Relaxed structures from a DFT study of interstitial H in amorphous In-Zn oxide (In:Zn = 2:1)

They can include metastable forms and reference structures, such as a clean host or a free molecule. Learned potentials proposed many of the starting structures, and made any amorphous part.

A periodic cell (HIn48O96Zn24, charge +1), relaxed in r2SCAN:
169
Lattice="13.0111 0 0 0 13.0111 0 0 0 13.0111" pbc="T T T"
O 4.949 6.228 0.135
O 8.201 6.503 0.243
In 12.122 8.097 0.162
In 1.872 9.618 0.214
Zn 1.639 6.352 0.34
O 7.865 2.734 0.416
O 5.629 8.965 0.379
O 4.162 3.557 0.483
In 11.922 4.028 0.613
O 11.033 1.952 0.771
In 2.054 12.799 0.775
In 2.079 3.067 0.876
O 12.727 6.018 0.961
Zn 5.992 3.053 1.124
O 2.718 7.937 1.136
O 10.719 11.122 1.244
O 6.596 11.42 1.215
Zn 6.619 0.341 1.325
O 0.082 12.588 1.3
O 9.937 4.487 1.392
In 6.478 7.139 1.41
Zn 4.879 10.354 1.448
O 3.077 11.091 1.377
O 0.337 9.373 1.593
In 9.321 9.496 1.625
O 10.794 8.044 1.733
O 2.221 5.052 1.807
O 6.389 4.896 1.859
In 9.572 6.414 1.95
In 9.281 2.448 1.957
O 2.451 1.383 2.063
In 4.243 5.333 2.11
O 0.231 3.233 2.157
Zn 9.677 12.277 2.444
O 8.292 0.559 2.484
In 12.365 1.323 2.48
O 8.106 7.848 2.643
O 5.88 1.649 2.658
Zn 1.608 8.257 2.749
In 12.413 10.934 2.672
Zn 0.468 5.249 2.767
O 4.987 7.148 2.926
O 8.922 10.608 3.343
In 3.958 1.873 3.384
O 5.069 10.363 3.403
In 6.976 11.093 3.354
Zn 2.971 11.208 3.375
O 11.295 12.588 3.448
O 10.66 2.225 3.611
O 8.237 3.39 3.686
Zn 6.622 4.587 3.715
O 4.587 3.975 3.857
O 0.87 6.904 3.9
O 1.026 11.69 3.917
O 10.026 6.146 4.006
O 2.565 9.367 4.017
O 3.688 12.902 4.232
In 7.343 1.53 4.339
O 12.108 9.313 4.255
O 12.276 4.796 4.381
In 4.557 8.565 4.414
In 10.224 4.061 4.547
O 12.94 1.403 4.64
In 11.825 7.136 4.605
Zn 8.475 7.384 4.578
O 2.521 2.368 4.848
O 6.71 12.388 4.97
O 7.132 5.838 5.094
In 1.701 0.401 5.221
In 10.856 0.644 5.152
In 0.637 3.369 5.151
H 6.601 7.363 5.276
O 6.704 8.362 5.303
In 0.993 10.165 5.36
Zn 10.678 9.847 5.508
O 8.854 1.074 5.776
In 1.891 6.735 5.809
In 4.667 11.979 5.826
O 6.289 2.622 5.856
In 3.916 3.741 5.901
O 3.949 7.225 5.917
O 9.85 8.064 5.92
O 2.012 4.728 6.122
O 10.006 11.504 6.144
O 4.659 9.97 6.25
O 2.446 11.65 6.276
O 9.498 3.789 6.48
In 7.461 4.337 6.516
O 12.709 6.888 6.559
O 1.628 8.665 6.636
In 8.12 12.259 6.642
O 12.356 10.197 6.8
O 12.548 3.413 6.945
Zn 5.549 6.622 7.022
Zn 6.365 9.352 6.999
O 11.179 0.678 7.222
O 1.316 0.963 7.27
O 5.098 4.797 7.332
O 3.921 2.266 7.397
O 5.614 12.82 7.486
In 9.356 7.168 7.741
Zn 12.945 8.54 7.655
In 3.416 8.796 7.669
In 12.511 5.231 7.77
O 7.54 6.142 7.826
In 5.862 1.903 7.886
In 9.422 2.097 7.857
O 7.399 10.652 7.894
In 11.358 11.673 7.875
In 12.634 1.779 8.23
O 5.353 8.187 8.21
In 2.035 12.209 8.218
O 7.508 3.2 8.419
O 8.34 0.314 8.485
O 10.662 5.777 8.471
O 2.62 6.834 8.534
Zn 2.722 2.112 8.812
Zn 3.826 5.288 8.792
O 2.532 10.27 9.014
O 0.107 12.06 9.065
In 6.372 12.131 9.304
O 10.909 2.362 9.368
O 9.486 8.365 9.442
Zn 8.414 9.962 9.437
O 12.954 8.646 9.544
O 10.294 11.004 9.509
In 7.106 4.971 9.573
O 0.952 2.349 9.72
O 2.845 0.323 9.777
O 0.081 5.523 9.819
O 5.854 1.138 9.958
O 3.389 3.759 10.011
O 5.287 5.9 10.081
Zn 5.369 7.852 10.131
Zn 9.324 12.558 10.15
In 1.651 7.299 10.31
Zn 11.074 9.132 10.379
In 0.498 10.524 10.391
In 10.953 5.621 10.499
In 1.396 4.12 10.73
O 8.735 5.683 10.704
O 6.963 8.736 10.696
Zn 3.558 10.393 10.66
O 7.77 11.437 10.67
Zn 1.076 0.802 10.973
O 3.607 8.456 10.959
O 5.078 11.48 11.009
In 4.284 0.491 11.327
O 9.101 1.012 11.335
O 6.671 3.869 11.361
O 12.302 0.298 11.547
In 7.222 1.818 11.477
In 10.976 1.903 11.49
In 8.636 7.701 11.498
O 10.829 7.409 11.62
In 4.523 4.723 11.716
O 2.445 5.724 11.66
O 10.668 4.027 11.823
O 1.971 11.114 11.8
O 12.039 10.113 11.863
O 0.926 8.023 12.123
In 6.804 10.336 12.189
O 2.517 1.136 12.309
O 0.577 3.354 12.446
In 8.515 4.543 12.559
Zn 4.114 7.857 12.718
O 8.629 9.422 12.735
O 5.753 1.027 12.752
Zn 11.803 11.884 12.78

A periodic cell (HIn48O96Zn24, charge +1), relaxed in HSE06:
169
Lattice="13.0111 0 0 0 13.0111 0 0 0 13.0111" pbc="T T T"
O 4.952 6.234 0.146
In 12.118 8.096 0.143
O 8.19 6.496 0.24
In 1.842 9.634 0.222
Zn 1.636 6.357 0.348
O 7.861 2.754 0.42
O 5.634 8.98 0.386
O 4.162 3.579 0.467
In 11.933 4.017 0.587
O 11.021 1.964 0.769
In 2.063 12.84 0.841
In 2.095 3.105 0.895
O 12.723 6.006 0.952
Zn 5.985 3.07 1.132
O 2.694 7.965 1.13
O 6.57 11.448 1.214
Zn 6.619 0.368 1.319
O 10.728 11.124 1.261
O 0.092 12.617 1.328
O 9.944 4.5 1.357
In 6.48 7.139 1.415
Zn 4.867 10.378 1.436
O 3.053 11.109 1.38
O 0.314 9.394 1.592
In 9.322 9.499 1.612
O 10.775 8.044 1.679
O 2.236 5.065 1.829
O 6.366 4.906 1.888
In 9.58 6.413 1.936
In 9.281 2.468 1.951
O 2.501 1.437 2.065
O 0.225 3.232 2.134
In 4.249 5.345 2.124
O 8.299 0.584 2.48
In 12.347 1.344 2.478
Zn 9.669 12.277 2.457
O 8.12 7.819 2.638
O 5.88 1.658 2.68
Zn 1.579 8.275 2.749
In 12.41 10.951 2.686
Zn 0.452 5.239 2.762
O 4.978 7.164 2.914
O 8.869 10.614 3.293
In 6.943 11.126 3.339
In 3.971 1.875 3.426
O 5.059 10.363 3.393
Zn 2.966 11.203 3.388
O 11.291 12.601 3.454
O 10.663 2.239 3.605
O 8.252 3.394 3.681
Zn 6.617 4.571 3.737
O 4.577 3.971 3.881
O 0.85 6.902 3.893
O 1.015 11.685 3.937
O 10.06 6.14 3.987
O 2.554 9.365 4.019
In 7.37 1.535 4.337
O 12.106 9.297 4.264
O 3.683 12.901 4.253
O 12.285 4.768 4.398
In 4.549 8.573 4.401
In 10.231 4.062 4.547
O 12.951 1.413 4.635
In 11.833 7.125 4.624
Zn 8.484 7.357 4.577
O 2.522 2.358 4.877
O 6.711 12.377 4.986
In 10.88 0.665 5.144
O 7.14 5.828 5.116
In 1.695 0.401 5.242
In 0.643 3.364 5.182
H 6.606 7.363 5.251
O 6.693 8.354 5.292
In 0.997 10.166 5.372
Zn 10.697 9.806 5.55
O 8.88 1.041 5.747
In 1.89 6.741 5.773
In 4.659 11.976 5.839
O 6.334 2.605 5.865
In 3.901 3.756 5.914
O 3.935 7.233 5.888
O 9.845 8.026 5.943
O 2.019 4.747 6.089
O 4.644 9.97 6.232
O 10.013 11.462 6.168
O 2.431 11.659 6.284
O 9.497 3.757 6.467
In 7.468 4.327 6.532
O 12.718 6.877 6.564
O 1.636 8.651 6.618
In 8.149 12.238 6.621
O 12.371 10.189 6.808
O 12.595 3.427 6.987
Zn 5.553 6.623 6.977
Zn 6.348 9.359 6.983
O 11.206 0.664 7.2
O 1.311 0.951 7.286
O 5.093 4.815 7.312
O 3.939 2.316 7.423
O 5.539 12.82 7.511
Zn 12.977 8.536 7.662
In 3.417 8.783 7.654
In 9.416 2.08 7.84
In 12.52 5.244 7.79
O 7.567 6.113 7.841
In 9.359 7.15 7.763
In 5.865 1.889 7.88
O 7.38 10.665 7.876
In 11.372 11.669 7.87
In 12.636 1.776 8.237
O 5.351 8.174 8.183
In 2.039 12.201 8.232
O 8.319 0.318 8.44
O 7.502 3.193 8.419
O 10.675 5.779 8.486
O 2.632 6.848 8.56
Zn 2.727 2.105 8.825
Zn 3.844 5.291 8.796
O 2.567 10.263 8.98
O 0.114 12.027 9.065
In 6.351 12.126 9.29
O 10.889 2.297 9.351
O 9.477 8.369 9.436
Zn 8.417 9.973 9.411
O 12.969 8.644 9.55
O 10.285 11.022 9.485
In 7.121 4.96 9.58
O 0.944 2.35 9.73
O 2.853 0.323 9.773
O 0.077 5.511 9.828
O 5.859 1.125 9.956
O 3.378 3.78 10.026
O 5.309 5.884 10.086
Zn 5.374 7.839 10.107
Zn 9.283 12.567 10.122
In 1.686 7.31 10.333
Zn 11.07 9.129 10.369
In 0.489 10.51 10.393
In 10.958 5.625 10.508
Zn 3.551 10.374 10.649
O 7.747 11.426 10.647
In 1.399 4.127 10.729
O 8.744 5.679 10.714
O 6.965 8.717 10.704
Zn 1.074 0.822 11
O 3.625 8.441 10.966
O 5.074 11.47 10.993
In 4.288 0.464 11.322
O 9.071 1.022 11.318
O 6.688 3.871 11.36
In 7.202 1.828 11.476
In 10.944 1.888 11.478
In 8.631 7.699 11.504
O 12.289 0.315 11.562
O 10.822 7.408 11.611
In 4.517 4.746 11.719
O 2.439 5.733 11.667
O 10.691 4.012 11.799
O 1.966 11.059 11.77
O 12.029 10.116 11.854
O 0.917 8.031 12.124
In 6.799 10.322 12.172
O 2.533 1.072 12.317
O 0.624 3.368 12.457
In 8.519 4.546 12.555
O 5.748 1.035 12.738
Zn 4.116 7.869 12.743
O 8.613 9.42 12.738
Zn 11.806 11.885 12.788
